Computed values

Task: estimate the DD-PBE0 result for Ag2CdSiSe3Te (Cm) (+3% biaxial strain in the (100) plane, other dimensions held).
Answer: calculated direct band gap 1.054 eV